Simulation summary

Calculations on a two-dimensional crystal of HfS2Br2 (space group C2/m, #12) (number of layers: 1) with SCAN+rVV10 yield a cleavage energy of 0.19 J/m².

With PBEsol, we obtain for the (110) surface of TiFe2Rh (space group F-43m) (8.3 Å film) (remark: doubtful) a density of states within about 0.2 eV of the Fermi level of 0.761 states/eV per atom, a spin polarisation near the Fermi level of -38.22 % and a largest spin moment on one atom of 2.882 μB.

With DD-RSH-CAM, we obtain for the point defect Pd_{Ta} in Zn3Ta2O8 (space group C2/c, #15) (substituted fraction x = 1/4) a calculated gap between filled and empty levels of 3.581 eV, a net spin moment of the cell of 1 μB and a largest spin moment on one atom of 0.830 μB.

With r2SCAN+rVV10, we obtain for a (110)-oriented ScNiAl4 surface (space group P21/m, #11) (11.4 Å thick layer) a work function of 4.15 eV.